Formula, System, Theory, Remark, Result
vapor-phase conversion of RhH(CO)3 into RhH2Br(CO)3 via HBr oxidative addition, -, ωB97M-V//ωB97X-D3(BJ), -, Eckart κ(T) for the highest transition state at T = 100 °C 1.1; Eckart κ(T) for the highest transition state at T = 200 °C 1.1; Eckart κ(T) for the highest transition state at T = 300 °C 1; Eckart κ(T) for the highest transition state at T = 400 °C 1
TaF5* dissociation into TaF4* and F* on Si-terminated TaSi2(10-12) with 17.7 preadsorbed Ta atoms per nm², surface cell area 1.53 nm², rev-vdW-DF2, "this method missed its lab check on clean surfaces' barriers; an adsorbed state may be short-lived; the layer has a lower arrangement that the search missed; the surface itself rearranges; a lower path, on which other bonds change too, may exist", E_a from the adsorbed reactant 0.54 eV